Compound & System & Theory & Remark & Result \\
\hline
(111) face of molybdenum with one tantalum atom incorporated substitutionally in its first atomic layer & - & rev-vdW-DF2 & - & Ta height above the topmost atoms of the clean surface 0.08 angstrom; Ta displacement from the ideal lattice site 0.08 angstrom; shortest Ta–Mo distance 2.55 angstrom; Bader charge on Ta 0.30 e; greatest distance moved by a host atom 0.02 angstrom \\
single Ta-for-Si substitution 5.4 Å under the terminating Sc plane of ScSi(010) & lattice constants c < a < b & rev-vdW-DF2 & run without spin, though it may be magnetic & Ta height above the topmost atoms of the clean surface -5.24 angstrom; Ta displacement from the ideal lattice site 0.15 angstrom; shortest Ta–Si distance 2.55 angstrom; shortest Ta–Sc distance 2.80 angstrom; Bader charge on Ta -0.97 e; greatest distance moved by a host atom 0.20 angstrom \\